First-principles data

| compound | system | theory | remark | result |
|---|---|---|---|---|
| amorphous SiO<sub>2</sub> surface at a coverage of 4.1 OH per nm² | Hf atom (in a molecule with no bond to the surface; bonded to 3 N and 5 C) of intact adsorbed HfCp(NMe2)3, coverage = 0.69/nm2 | HSE06 ΔSCF on r2SCAN+rVV10 geometries | its lab check passed, but had no case like this; one small patch, and a learned potential made the glass; the surface is metastable, as it has a lower form; its calibration, in a metal, may not carry over; at best metastable, as a reacted form is lower; less sure for a transition metal in a compound | binding energy E<sub>b</sub> of the hafnium 4f7/2 level with respect to the vacuum level of the surface without adsorbates (calibrated to one measured line) 21.29 eV |
| bare monoclinic-phase HfO<sub>2</sub> (-111) substrate | surface Hf atom (bonded to 7 O, and to O of the adsorbate; 1.5 Å below the adsorbate-free surface's top heavy atom) beside reacted H2O2 (split into HO2 (on Hf) and H (on O)), coverage = 0.76/nm2 | r2SCAN ΔSCF on r2SCAN+rVV10 geometries | its lab check passed, but had no case like this; its calibration, in a metal, may not carry over; other products may be lower; less sure for a transition metal in a compound | binding energy E<sub>b</sub> of the hafnium 4f7/2 level with respect to the vacuum level of the surface without adsorbates (calibrated to one measured line) 21.74 eV |
| clean TiN(100) surface | Hf atom (bonded to 3 N and 5 C, and to N of the surface) of intact adsorbed HfCp(NMe2)3, coverage = 0.86/nm2 | RPBE ΔSCF on r2SCAN+rVV10 geometries | its lab check passed, but had no case like this; its calibration, in a metal, may not carry over; less sure for a transition metal in a compound | Hf 4f7/2 core-electron binding energy (CEBE) from E<sub>F</sub> on a scale anchored to one measured line 16.30 eV |
| Si(100)-(2×1) with every dimer capped by one OH and one H, the OH groups aligned on one side of the row | Hf atom (in Cl3Hf; bonded to 3 Cl, and to 2 O of the surface) of the adsorbed product of the step O-H* + HfCl4 → O-HfCl3* + HCl, coverage = 0.85/nm2 | r2SCAN ΔSCF on r2SCAN+rVV10 geometries | its lab check passed, but had no case like this; its calibration, in a metal, may not carry over; the product may have lower forms; less sure, as electrons probably drifted into a level that the hole pulls down; less sure for a transition metal in a compound | binding energy E<sub>b</sub> of the hafnium 4f7/2 level with respect to the vacuum level of the surface without adsorbates (calibrated to one measured line) 21.59 eV |